Compound & System & Method & Remark & Result \\
\hline
gas-phase reaction HfCp2Cl2 + SiH(OSiH3)3 → Hf(Si(OSiH3)3)Cp2Cl + HCl & second reactant: a molecular model of a hydride; surface modeled: silica & PBE0-D3(BJ)//ωB97X-D3(BJ) & not checked against measurements & reaction enthalpy ΔH_r (298 K) 140.0 kJ/mol \\
the gas-phase ligand exchange MoOF4 + SiH2Cl2 → MoH(O)F3 + SiHCl2F & - & PBE0-D3(BJ)//ωB97X-D3(BJ) & not checked against measurements & reaction enthalpy ΔH_r (298 K) -27.6 kJ/mol \\
gas-phase reaction Ru(dmbd)(CO)3 → Ru(CO)3 + dmbd & dmbd: 2,3-dimethylbutadiene & optB88-vdW//PBE0-D3(BJ) & not checked against measurements & heat of reaction, ΔH, at 298 K 257.5 kJ/mol \\
the gas-phase reaction NiCl2 + H2 → NiHCl + HCl & - & ωB97M(2)//PBE0-D3(BJ) & not checked against measurements; the program warned about an electronic state & ΔrH(298 K) 140.7 kJ/mol \\